vanadia (P321)
functional: G0W0 from r²SCAN
calculated direct bandgap Eg,dir (G0W0 with SOC): 3.99 eV
calculated difference between the direct and fundamental band gaps (G0W0+SOC): 0.01 eV